First-principles data

When a neutral O vacancy in Au2O (Pn-3m) (24-atom cell, Au-rich) is calculated with MS2 (remark: doubtful: it includes the strain energy of another functional's geometry), the defect formation enthalpy ΔH_f is 0.16 eV.